monoclinic Cd2Zn4S2TeSe3 (Cm), -1% uniaxial strain along [001] / PBEsol / calculated band gap: 0.8 eV